Calculated properties

We ran r²SCAN+rVV10 on Ce-doped m-Hf$_{0.5}$Zr$_{0.5}$O$_{2}$ (P21/c), 6.25 cat% Ce (epitaxial constraint: polar phase (001), biaxial strain +1%, orientation of lowest energy for this phase, 1 SQS, Hf$_{15}$Zr$_{15}$Ce$_{2}$O$_{64}$) and found that its average AIM (Bader) charge of Ce is 2.41 e, its average AIM (Bader) charge of Hf is 2.72 e, its average AIM (Bader) charge of Zr is 2.68 e and its average AIM (Bader) charge of O is -1.34 e.

When non-polar orthorhombic (Pbcn) HfO2 with Ce on 6.25% of the cation sites, with the dopants filling adjacent cation planes in turn, normal to the polar phase's c axis (Hf$_{30}$Ce$_{2}$O$_{64}$ cell at its equilibrium lattice parameters) is calculated with r²SCAN+rVV10, the average AIM (Bader) charge of Ce is 2.44 e, the average AIM (Bader) charge of Hf is 2.74 e and the average AIM (Bader) charge of O is -1.36 e.

When polar orthorhombic HfO$_{2}$ (Pca21) with clustered Ce dopants on 12.5% of the cation sites (Hf$_{28}$Ce$_{4}$O$_{64}$ cell at its equilibrium lattice parameters) is calculated with r²SCAN+rVV10, the average AIM (Bader) charge of Ce is 2.42 e, the average AIM (Bader) charge of Hf is 2.73 e and the average AIM (Bader) charge of O is -1.35 e.

We ran r²SCAN+rVV10 on antipolar orthorhombic (Pbca) ZrO2 with Ce on 12.5% of the cation sites, with the dopants filling adjacent cation planes in turn, normal to the polar phase's a axis (stress-free, Zr28Ce4O64 cell) and found that its average AIM (Bader) charge of Ce is 2.41 e, its average AIM (Bader) charge of Zr is 2.69 e and its average AIM (Bader) charge of O is -1.33 e.

We ran r²SCAN+rVV10 on HfO$_{2}$:Ce (Pca2₁, Ce on 18.8% of cation sites) (0 GPa, Hf$_{26}$Ce$_{6}$O$_{64}$ quasirandom supercell, single configuration) and found that its average AIM (Bader) charge of Ce is 2.41 e, its average AIM (Bader) charge of Hf is 2.73 e and its average AIM (Bader) charge of O is -1.33 e.

We ran r²SCAN+rVV10 on ZrO$_{2}$ + 6.25 at.% Ce (cation basis), orthorhombic Pbca, antipolar (epitaxial constraint: polar phase (001), biaxial strain -1%, orientation of lowest energy for this phase, 1 SQS, Zr$_{30}$Ce$_{2}$O$_{64}$) and found that its average AIM (Bader) charge of Ce is 2.41 e, its average AIM (Bader) charge of Zr is 2.69 e and its average AIM (Bader) charge of O is -1.34 e.

We ran r²SCAN+rVV10 on polar orthorhombic (Pca21) Hf0.5Zr0.5O2 with Ce on 12.5% of the cation sites ((001) film at 0% biaxial strain, one quasi-random Hf14Zr14Ce4O64 cell) and found that its average AIM (Bader) charge of Ce is 2.41 e, its average AIM (Bader) charge of Hf is 2.73 e, its average AIM (Bader) charge of Zr is 2.69 e and its average AIM (Bader) charge of O is -1.34 e.

When HfO$_{2}$:Ce (Pca2₁, Ce on 9.38% of cation sites) (0 GPa, Hf$_{29}$Ce$_{3}$O$_{64}$ quasirandom supercell, single configuration) is calculated with r²SCAN+rVV10, the average AIM (Bader) charge of Ce is 2.41 e, the average AIM (Bader) charge of Hf is 2.73 e and the average AIM (Bader) charge of O is -1.35 e.